First-principles data

LiAl(CN2)2 (space group Pbcn) by r2SCAN (remark: without LO-TO splitting) → top optical phonon 2315 cm⁻¹
Sr6Cr9O2S22 (space group R-3) by r2SCAN (remark: without LO-TO splitting) → top optical phonon 761 cm⁻¹
TaRh2 (space group Pnma) by r2SCAN (remark: without LO-TO splitting) → top optical phonon 234 cm⁻¹
LaRhAs (space group I4_1md) by r2SCAN (remark: without LO-TO splitting) → top optical phonon 242 cm⁻¹